DFT results

1. tetragonal CSe₂ (space group P4₂/mnm, #136), at 1.5 GPa: r²SCAN+D4 volume per atom 26.3 Å^3/atom
2. Ca6AlGaO2 (space group Fm-3m): r²SCAN volume per atom 22.2 Å^3/atom